Computed values

| Formula | Space group | System | Theory | Remark | Surface energy [J m⁻²] | measured |
|---|---|---|---|---|---|---|
| Sc4GeO8 | C2/m, No. 12 | (100) facet, 10.1 Å thick layer | hybrid DFT (HSE06) | - | 1.22 | - |
| Y4ScAg5 | P4/mmm, No. 123 | (101) facet, 10.3 Å thick layer | HSEsol | doubtful: it includes the strain energy of another functional's geometry | 1.42 | - |
| RbLi2F3 | I4/mmm | (100) surface, 7.7 Å film | optPBE-vdW | doubtful: it includes the strain energy of another functional's geometry | 0.52 | - |
| NbVC | Pnma | (100) surface, 15.7 Å film | DFT (PBEsol) | - | 3.44 | - |
| TaGe | P213, No. 198 | (001) facet, 12.7 Å thick layer | DFT (r2SCAN) | - | 2.00 | - |
| Pd6NiAl2 | Fmmm, No. 69 | (010) facet, 10.3 Å thick layer | PET-OMat-S (machine-learned potential) | - | 1.27 | - |
| PdAu | Pmma | (100) surface, 4.7 Å film | MACE-MPA-0 (machine-learned potential) | - | 1.01 | - |
| Co2PtNi8 | C2/m, No. 12 | (100) facet, 6.1 Å thick layer | SevenNet-l3i5 (machine-learned potential) | - | 2.78 | - |
| NaMoF6 | Fm-3m, No. 225 | (001) facet, 4.2 Å thick layer | MACE-MPA-0 (machine-learned potential) | - | 0.18 | - |
| ordered In0.5Ga0.5As | P-4m2, No. 115 | (100) facet, 14.5 Å thick layer | hybrid DFT (HSE06) | - | 0.57 | - |
| Ti2CrZn | P4/mmm, No. 123 | (110) facet, 8.7 Å thick layer | vdW-DF2 | doubtful: it includes the strain energy of another functional's geometry | 1.94 | - |
| PdAu2Sn4 | C2/m, No. 12 | (010) facet, 4.2 Å thick layer | r2SCAN+SOC | doubtful: it includes the strain energy of another functional's geometry | 0.70 | - |
| LaRh2P2 | P4/nmm, No. 129 | (100) facet, 8.3 Å thick layer | vdW-DF3-opt2 | doubtful: it includes the strain energy of another functional's geometry | 1.35 | - |
| ZrNiSi | Imm2, No. 44 | (100) facet, 3.9 Å thick layer | hybrid DFT (HSE06) | doubtful: it includes the strain energy of another functional's geometry | 2.31 | - |
| Ag2V2TiS6 | C2/m, No. 12 | (110) facet, 9.5 Å thick layer | BLYP | doubtful: it includes the strain energy of another functional's geometry | 0.12 | - |
| MoCo8 | I4/mmm, No. 139 | (001) facet, 7.0 Å thick layer | EAM (force field) | - | 2.04 | - |
| Pd6Cu5Ge | Cmmm | (010) surface, 12.6 Å film | r2SCAN+D3(BJ)-ATM | doubtful: it includes the strain energy of another functional's geometry | 1.85 | - |
| quaternary Heusler CrFeCoGe | F-43m, No. 216 | (110) facet, 4.0 Å thick layer | SevenNet-0 (machine-learned potential) | - | 1.90 | - |
| Ca5PdAg4 | P4/mmm, No. 123 | (101) facet, 10.6 Å thick layer | hybrid DFT (HSE06) | doubtful: it includes the strain energy of another functional's geometry | 0.71 | - |
| PtPd | P-6m2, No. 187 | (11-20) facet, 4.1 Å thick layer | DFT (PBEsol) | - | 2.19 | - |
| IrCo5Al6 | Cmmm, No. 65 | (010) facet, 12.1 Å thick layer | DFT (PBEsol) | - | 2.41 | - |
| Cs2CrF6 | Fm-3m | (110) surface, 6.3 Å film | SevenNet-l3i5 (machine-learned potential) | - | 0.15 | - |
| CaCO3-IIIb | P-1 | (010) surface, 12.1 Å film | DFT (LDA) | doubtful: it includes the strain energy of another functional's geometry | 0.59 | CaCO3 (R-3c): surface energy 0.23 J/m² (single crystal, 298 K) |
| Ba2Pd6SiAs | R-3m, No. 166 | (10-10) facet, 7.7 Å thick layer | r2SCAN+SOC | doubtful: it includes the strain energy of another functional's geometry | 1.02 | - |
| Zr3PtCu2Al3 | P-62m | (10-10) surface, 11.4 Å film | MACE-MPA-0 (machine-learned potential) | - | 1.89 | - |
| L12 Pt3In | Pm-3m, No. 221 | (311) facet, 7.2 Å thick layer | MACE-MPA-0 (machine-learned potential) | - | 1.59 | - |
| MnCoPtAl | F-43m, No. 216 | (110) facet, 6.3 Å thick layer | DFT (r2SCAN) | - | 2.06 | - |
| CaIrO4 | P21/c, No. 14 | (010) facet, 7.7 Å thick layer | MACE-MPA-0 (machine-learned potential) | - | 0.75 | - |
| ScAgTe2 | P-3m1, No. 164 | (11-20) facet, 10.4 Å thick layer | HISS+SOC | doubtful: it includes the strain energy of another functional's geometry | 0.49 | - |
| RuCo4Ni | Amm2, No. 38 | (010) facet, 6.3 Å thick layer | DFT (PBEsol) | - | 3.03 | - |
| KInGe2O6 | C2/c, No. 15 | (001) facet, 8.2 Å thick layer | DFT (PBEsol) | - | 1.09 | - |
| Mg2RhAu | P4/mmm, No. 123 | (110) facet, 11.4 Å thick layer | hybrid DFT (HSE06) | doubtful: it includes the strain energy of another functional's geometry | 1.25 | - |